Computed values

Compound	System	Functional	Remark	Result
gas-phase protonolysis CpIn + N₂H₄ → In(NH₂NH) + CpH	-	r2SCAN-D4//ωB97X-D3(BJ)	-	reaction enthalpy at 298 K 111.3 kJ/mol
metathesis reaction WCl₅ + Al(C₂H₅)₃ → W(C₂H₅)Cl₄ + Al(C₂H₅)₂Cl in the gas phase	-	PBE0-D3(BJ)//ωB97X-D3(BJ)	not checked against measurements; strong spin-orbit coupling is left out	reaction enthalpy at 298 K -95.9 kJ/mol
gas-phase reaction MoO2(acac)2 + Si(NH2)3 → MoO(acac)2 + Si(O)(NH2)3	second reactant: a molecular model of a K centre, which is a threefold Si with an unpaired electron; surface modeled: silicon nitride; acac: acetylacetonate	PW6B95-D3(BJ)//ωB97X-D3(BJ)	not checked against measurements; the pair has a much lower bound form, so the molecule may stay on the site instead	reaction enthalpy at 298 K 7.6 kJ/mol
gas-phase ligand exchange via proton transfer InCl₃ + HN(CH₃)₂ → In(N(CH₃)₂)Cl₂ + HCl	-	ωB97M-V//ωB97X-D3(BJ)	-	reaction enthalpy at 298 K 86.6 kJ/mol; Gibbs energy of reaction at 100 °C and 1 bar 92.3 kJ/mol; Gibbs energy of reaction at 200 °C and 1 bar 94.3 kJ/mol; Gibbs energy of reaction at 300 °C and 1 bar 96.2 kJ/mol; Gibbs energy of reaction at 400 °C and 1 bar 98.1 kJ/mol
the gas-phase ligand exchange GaHF2 + SiH4 → GaH2F + SiH3F	-	CCSD(T)//ωB97X-D3(BJ)	not checked against measurements	reaction enthalpy at 298 K -36.1 kJ/mol
oxidative addition of CH₃OH to Rh(C₂H₄)(acac) in the gas phase, giving RhH(C₂H₄)(CH₃O)(acac)	acac: acetylacetonate	ωB97M-V//ωB97X-D3(BJ)	this method missed its lab check on transition metals' reaction enthalpies	reaction enthalpy at 298 K -30.2 kJ/mol; Gibbs energy of reaction at 100 °C and 1 bar 33.6 kJ/mol; Gibbs energy of reaction at 200 °C and 1 bar 50.9 kJ/mol; Gibbs energy of reaction at 300 °C and 1 bar 68.1 kJ/mol; Gibbs energy of reaction at 400 °C and 1 bar 85.0 kJ/mol
reaction of SiHCl₂OCH₃ with CH₃OH to form SiHCl(OCH₃)₂ and HCl in the gas phase	-	r2SCAN-D4//ωB97X-D3(BJ)	-	reaction enthalpy at 298 K -16.6 kJ/mol
MeCpPtMe3 + TiCl₄ → MeCpPtMe2Cl + Ti(CH₃)Cl₃ exchange in the gas phase	-	r2SCAN-D4//ωB97X-D3(BJ)	not checked against measurements	reaction enthalpy at 298 K 86.9 kJ/mol